Simulation summary

an isolated pair of neutral Mn and Au atoms, lowest electronic state found, spin-unrestricted
functional: scalar-relativistic PBE0
remark: unlike r2SCAN's
N↑ − N↓ at 0.5 Å separation: 0.00
N↑ − N↓ at 1.3 Å separation: 2

Al(acac)I2 adsorbed on Al/Rh-terminated RhAl(110), acac: acetylacetonate
functional: r2SCAN+rVV10//rev-vdW-DF2
remark: the same calculation in rev-vdW-DF2 missed its lab check; an adsorbate has partly split; some starts fell apart, so it may be short-lived
energy of adsorption (negative = exothermic): -3.46 eV
formation energy referenced to solid Al and gas-phase CH₄, H₂O, HI and H₂: -1.59 eV